At the HSE06 level, Cd2SeTe (space group I-42d, tetragonal) shows an elastic constant C44 of 22.22 GPa, a Poisson's ratio (Hill average) of 0.345, a longitudinal speed of sound in a polycrystal of 3.435 km/s, a transverse speed of sound in a polycrystal of 1.671 km/s and an elastic Debye temperature of 176.0 K.